Al in Fm-3m, cleavage through a sheet of Nb on Al sites in the (111) plane, 3.63 Nb per nm² or 1 per 4 primitive cells of the plane, neutral cell, cut between atomic planes 2.30 Å apart by r2SCAN+rVV10 on r2SCAN geometries (remark: not checked against measurements) => change in work of separation per Nb solute atom vs. the undoped crystal, without surface relaxation 0.55 eV, rigid-block cohesive strength estimated at the separation of maximum traction in r2SCAN 15.9 GPa, relative change in cohesive strength vs. the pure crystal (estimated at the r2SCAN peak-stress separation) 13.5 %